Within HISS, C on Ga's site with added H near the interface of Al2O3 on GaN(0001) (5.9 Å into the GaN from interface 1, the Ga face, (0001), of GaN against Al2O3) (remark: one site in one model; the passivant doesn't stay bonded at the defect; not checked against measurements) is found to have a detachment energy of hydrogen as a free atom, with the charge state staying at +2 of 4.50 eV, a detachment energy of hydrogen as a free atom, with the charge state staying at +1 of 2.66 eV, an energy gain upon attaching an isolated hydrogen atom with the electron chemical potential at the VBM of GaN of 4.50 eV and a H binding energy relative to the gas-phase atom (positive when bound, E_F midway between the VBM and CBM of GaN) of 3.23 eV.
a nitrogen dangling bond with three Ga neighbours plus an added H atom, near the interface of Si₃N₄ grown on the polar faces of GaN (1.0 Å into the GaN from interface 2, the N face, (000-1), of GaN against Si3N4) was studied in r2SCAN (remark: one site in one model; a nearby site is lower; a lower state of another sort isn't counted; a lower structure may be missing; a form with H as a separate proton is probably lower; not checked against measurements), where its detachment energy of hydrogen as a free atom, with the charge state staying at 0 equals 4.14 eV and its energy gain upon attaching an isolated hydrogen atom with the electron chemical potential at the VBM of GaN equals 4.14 eV.
Within HISS, V_O+H near the interface of the HfO₂/SiO₂/Si(001) stack (model 2) (2.6 Å into the amorphous SiO2 from interface 1, the upper (001) face of Si against SiO2) (remark: one site in one model; not checked against measurements) is found to have a detachment energy of hydrogen as a free atom, with the charge state staying at +1 of 4.26 eV, a detachment energy of hydrogen as a free atom, with the charge state staying at 0 of 2.74 eV, an energy required to remove H as a free atom with E_F at the top of the Si valence band of 3.27 eV, a hydrogen binding energy referenced to the free atom for a Fermi level in the middle of the silicon band gap (positive when bound) of 2.74 eV and a binding energy E_b with respect to a free H atom (E_F at the Si CBM, E_b > 0 if bound) of 2.89 eV.
a V_N–H complex near the Si₃N₄/polar Al₀.₂₅Ga₀.₇₅N interface (1.2 Å into the amorphous Si3N4 from interface 1, the metal face, (0001), of Al0.25Ga0.75N against Si3N4) was studied in HSE06 (remark: one site in one model; not checked against measurements), where its detachment energy of hydrogen as a free atom, with the charge state staying at +1 equals 2.07 eV, its detachment energy of hydrogen as a free atom, with the charge state staying at 0 equals 2.95 eV and its binding energy with respect to free atomic hydrogen for a Fermi level at the Al₀.₂₅Ga₀.₇₅N conduction-band edge (positive means favourable) equals 2.37 eV.
Within HSE06, a Si vacancy with added H near the interface of Si3N4 on Si(001) (3.8 Å into the Si from interface 1) (remark: one site in one model; the defect moves or rebonds away from this site; includes a wider rearrangement of the stack; the carrier is trapped on other atoms nearby; the passivant doesn't stay bonded at the defect; not checked against measurements) is found to have a hydrogen binding energy referenced to the free atom for a Fermi level in the middle of the silicon band gap (positive when bound) of 2.57 eV.
Within HSE06, Si on Ga's site with added H near the interface of Al2SiO5 on GaN(0001) (3.5 Å into the GaN from interface 1, the Ga face, (0001), of GaN against Al2SiO5) (remark: one site in one model; not checked against measurements) is found to have a binding energy with respect to free atomic hydrogen for a Fermi level at the GaN conduction-band edge (positive means favourable) of 1.13 eV.
C on O's site with added H near the interface of amorphous SiO₂ on amorphous InGaZnO₄ (model 2) (6.6 Å into the amorphous InGaZnO4 from interface 1) was studied in HISS (remark: one site in one model; includes a wider rearrangement of the stack; not checked against measurements), where its detachment energy of hydrogen as a free atom, with the charge state staying at +2 equals 2.38 eV and its detachment energy of hydrogen as a free atom, with the charge state staying at +1 equals 2.98 eV.
Within HSE06, C_O + H near the interface of amorphous Al₂O₃ on amorphous InGa₃Zn₂O₈ (1.0 Å into the amorphous InGa3Zn2O8 from interface 1) (remark: one site in one model; a nearby site is lower; a lower state of another sort isn't counted; includes a wider rearrangement of the stack; an unsure charge correction; the passivant doesn't stay bonded at the defect; not checked against measurements) is found to have a detachment energy of hydrogen as a free atom, with the charge state staying at +4 of 2.59 eV.
Ti on Ga's site with added H near the interface of amorphous Al2O3 on β-Ga2O3(-201) (2.3 Å into the β-Ga2O3 from interface 1) was studied in r2SCAN (remark: one site in one model; its depth differs with its charge; not checked against measurements), where its detachment energy of hydrogen as a free atom, with the charge state staying at +1 equals 1.54 eV, its detachment energy of hydrogen as a free atom, with the charge state staying at 0 equals 1.08 eV, its binding energy (positive if bound) relative to a free H atom (Fermi level at the VBM of β-Ga2O3) equals 4.39 eV, its binding energy (positive if bound) relative to a free H atom (Fermi level at mid-gap of β-Ga2O3) equals 2.88 eV and its binding energy (positive if bound) relative to a free H atom (Fermi level at the CBM of β-Ga2O3) equals 1.54 eV.
Within HSE06, N on O's site with added H near the interface of amorphous HfO2 on amorphous In3GaZn2O8 (2.6 Å into the amorphous In3GaZn2O8 from interface 1) (remark: one site in one model; includes a wider rearrangement of the stack; its depth differs with its charge; the passivant doesn't stay bonded at the defect; not checked against measurements) is found to have a detachment energy of hydrogen as a free atom, with the charge state staying at +4 of 2.89 eV and a detachment energy of hydrogen as a free atom, with the charge state staying at +3 of 3.46 eV.
near-interface N_Si–H complex in SiO₂/Si(001) model 3 (3.9 Å into the Si from interface 1) was studied in HSE06 (remark: one site in one model; not checked against measurements), where its detachment energy of hydrogen as a free atom, with the charge state staying at 0 equals 3.26 eV, its energy required to remove H as a free atom with E_F at the top of the Si valence band equals 3.26 eV, its hydrogen binding energy referenced to the free atom for a Fermi level in the middle of the silicon band gap (positive when bound) equals 3.26 eV and its binding energy E_b with respect to a free H atom (E_F at the Si CBM, E_b > 0 if bound) equals 2.81 eV.